DFT results

crystal	space group	case	method	remark	substitutional energy [eV]
Au₃La₃Sb₄	I4̄3d	Ag substituting for Au, 1 in 12	r²SCAN+SOC	doubtful: it includes the strain energy of another functional's geometry	0.64
Pd₂Ti	I4/mmm	Sb substituting for Pd, 1 in 18	r²SCAN	-	-0.30
AlCuMo₃Nb₃	R3	Au substituting for Cu, 1 in 4	PET-MAD-S 1.6 (machine-learned potential)	-	-0.73
Ba2HfNbO6	I4/mmm	P substituting for O, 1 in 18	r²SCAN	-	6.21
ZrHf₂S₂Se₄	P3m1	Mo substituting for Zr, 1 in 4	r²SCAN+rVV10	doubtful	4.18
Nb₂ZrSnS₈	P3m1	Al substituting for Sn, 1 in 4	DFT-LDA	doubtful: it includes the strain energy of another functional's geometry	-1.63
InTi₄MgC₂	P6̄m2	Au substituting for Mg, 1 in 4	r²SCAN	-	-1.00
double perovskite TiZnLa₂O₆	-	Hf substituting for La, 1 in 8	HSE	doubtful: two programs disagree under PBEsol	1.90
AuY₂P₂O	C2/m	S substituting for O, 1 in 6	HSE	-	3.28
CdCu₂GeTe₄	I4̄2m	Zn substituting for Cu, 1 in 8	SOGGA	-	-0.10
Bi₂Rh₃S₂	I2₁3	Se substituting for S, 1 in 8	r²SCAN	-	0.21
Pd5Sn	R32	Au substituting for Pd (next to 10 Pd and 2 Sn), 1 in 20	PET-OMat-S (machine-learned potential)	-	0.06